ZrRuZn5 (P4/mmm) by PET-OMat-S (machine-learned potential) -> volume 17.2 Å³/atom
ZnNi5 (Cmmm, orthorhombic), lattice fixed to that of MgNi5 by DFT-r2SCAN (remark: doubtful) -> orbital moment of the most magnetic element 0.045 μB
ZrTa2VS8 (P2/m, monoclinic) by HSE06+D3(BJ) -> magnetic moment 0.16 μB/atom
Ba2ZnUO6 (Fm-3m, cubic) by r2SCAN0 -> theoretical smallest direct gap 4.667 eV